amorphous HfO2 film surface with an areal OH density of 6.7/nm², reaction [C6H6N]* + Hf(OiPr)4 → OiPr* + [C6H6N]Hf(OiPr)3 (Hf(OiPr)4 = tetraisopropoxohafnium) at a full inhibitor layer of aniline (bound by aniline + OH* → C6H6N* + H2O; 4.2 per nm²), 1.19 nm² cell, gas at 10 Pa by transition-state theory on HSE06-D3(BJ)//r²SCAN+rVV10 (remark: not checked against measurements; crowded by its periodic images; from a constrained structure, not a true saddle; one patch of a glass that a learned potential made; with estimated vibrations) → Arrhenius activation energy at 250 °C, relative to the adsorbed state 1.81 eV, base-10 logarithm of the unimolecular rate constant from the adsorbed state in s⁻¹ at 250 °C -6.5
clean TiN(100) surface, full inhibitor layer of CF3C2H4SH (bound by CF3C2H4SH → C3H4SF3* + ½ H2), 1.78 nm² cell, 5.6 molecules per nm² by r²SCAN+rVV10 (remark: this method missed its lab check on layers' densities and losses; its electronic state is in doubt; the full layer is bonded otherwise than a lone molecule) → mean energy of reaction per molecule -1.41 eV